Mn4Al2InGa (P4/mmm) (1 + 1 superlattice) was studied in rVV10, where its stiffness matrix element C13 equals 93.68 GPa, its stiffness matrix element C33 equals 154.7 GPa, its stiffness matrix element C44 equals 92.15 GPa, its largest on-site spin moment equals 2.469 Bohr magnetons, its magnetocrystalline anisotropy energy (positive for an easy axis) equals 0.162 meV/atom and its Ku equals 1.822 MJ/m³.